Computed values

Compound & System & Method & Calculated band gap [eV] & observed \\
\hline
rock-salt zinc(II) selenide & (001) biaxial strain, ε = +3% & hybrid DFT (HSE06) & 0.00 & unstrained ZnSe (cubic (Td)): band gap 2.82 eV (single crystal, direct) \\